First-principles data

## SiGe (P21), -2% uniaxial strain along [100]
r2SCAN results
cell parameter a: 5.690 Å
b lattice parameter: 6.973 Å
unit cell dimension c: 5.828 Å
calculated density: 4.340 g/cc
average nearest-neighbor distance: 2.395 Å
d_min(Ge–first shell): 2.388 Å

## LaCuAl3 (I4mm)
r2SCAN+rVV10 results
D(E) averaged from about 0.2 eV below to about 0.2 eV above E_F: 0.265 states/eV per atom

## Cs2SrMgBi2 (P-4m2)
HSE06 results
frequency of the lowest Γ-point optical mode (negative values denote imaginary frequencies): 38.91 cm-1

## NiPt3Al8 (Pm-3m)
HSE06 results
frequency of the lowest Γ-point optical mode (negative values denote imaginary frequencies): 107.6 cm-1

## CsRb2MgCl5 (Immm)
TASK results
remark: doubtful
directional harmonic mean hole mass ⟨1/m_h*⟩⁻¹: 3.787 mₑ

## RuPd2NiGe2 (P-4m2), +1% uniaxial strain along [001]
r2SCAN results
remark: without LO-TO splitting
highest phonon wavenumber at q = 0 (without LO–TO splitting): 278 cm-1

## SrCu2Sn2 (C2/m)
WC results
frequency of the lowest Γ-point optical mode (negative values denote imaginary frequencies): 92.58 cm-1

## LiZn2AlO4 (I-42m)
PBEsol results
remark: without LO-TO splitting
highest phonon wavenumber at q = 0 (without LO–TO splitting): 699 cm-1

## PbB2HfS6 (R-3)
PBEsol results
m_e*: 0.38 mₑ

## ScPdSn (F-43m)
HSE06 results
remark: without LO-TO splitting
highest phonon wavenumber at q = 0 (without LO–TO splitting): 209 cm-1

## TaW2Mo (Imm2)
optPBE-vdW results
formation energy: -0.10 eV per atom

## SrAg2SiSe4 (I-42m)
SevenNet-0 (machine-learned potential) results
mean atomic volume: 25.8 Å3/atom

## Pt2AgB (Cmmm)
HSE12s results
computed bandgap energy: 0.00 eV

## Mn2CdSi (P4/mmm)
AM05 results
net magnetic moment μ: 1.14 μB per atom

## Al4TiGeO10 (Amm2), on the lattice of Al4HfTiO10
PBEsol results
remark: without LO-TO splitting
highest phonon wavenumber at q = 0 (without LO–TO splitting): 825 cm-1

## TiNbGe (I4/mmm)
HSE06 results
computed bandgap energy: 0.00 eV

## YTeH (P-6m2), -2.4% uniaxial strain along [0001]
r2SCAN results
average transverse strain: 0.538 %

## Zn6Te5Se (Cm)
HSE06 results
computed bandgap energy: 1.85 eV

## baddeleyite (zirconium(IV) oxide)
rSCAN results
remark: doubtful: it includes the strain energy of another functional's geometry
formation energy: -3.82 eV per atom
expt.: formation enthalpy -261.5 kcal/mol (monoclinic, 298 K)

## Zn7Al (Fm-3m)
PBEsol results
remark: without LO-TO splitting
highest phonon wavenumber at q = 0 (without LO–TO splitting): 316 cm-1

## V2MoRh (Fm-3m)
HSE06 results
bulk modulus B: 258 GPa

## LaIrZn (P-6m2)
LDA results
formation energy: -0.50 eV per atom

## WCo3Al2 (P4/mmm), -1.5% biaxial strain in the (001) plane
EAM (force field) results
remark: doubtful: it relaxed to a cell whose proportions differ from the given one's by over 8%
frequency of the lowest Γ-point optical mode (negative values denote imaginary frequencies): 82.28 cm-1

## BeZnBr4 (I222)
SevenNet-l3i5+D3(BJ) (machine-learned potential) results
bulk modulus B: 12 GPa

## MgSnSeO6 (P312)
r2SCAN+D3(BJ) results
remark: without LO-TO splitting
highest phonon wavenumber at q = 0 (without LO–TO splitting): 680 cm-1

## CaZnAsF (P4/nmm)
PBEsol+D3(BJ) results
remark: doubtful: it includes the strain energy of another functional's geometry
formation energy: -1.89 eV per atom

## AuZn5 (P-62m), at 7.5 GPa
r2SCAN results
remark: without LO-TO splitting
highest phonon wavenumber at q = 0 (without LO–TO splitting): 233 cm-1

## Pd2Ag2Al (I4/mmm)
PBEsol results
formation energy: -0.49 eV per atom

## RbPN2 (Fd-3m)
TASK results
remark: doubtful
directional harmonic mean hole mass ⟨1/m_h*⟩⁻¹: 0.630 mₑ

## MoPd2 (Immm)
PET-MAD-S 1.6 (machine-learned potential) results
mean atomic volume: 14.8 Å3/atom

## Sr2Zn3O5 (Immm)
PBEsol results
cell parameter a: 3.339 Å
b lattice parameter: 4.193 Å
unit cell dimension c: 18.23 Å
calculated density: 5.872 g/cc
average nearest-neighbor distance: 2.104 Å

## BaSrAuZn (R3m)
r2SCAN results
calculated density: 5.404 g/cc
average nearest-neighbor distance: 3.009 Å
cell parameter a: 4.609 Å
unit cell dimension c: 24.41 Å
mean distance d_avg of the 3 nearest atoms from the Au site: 2.661 Å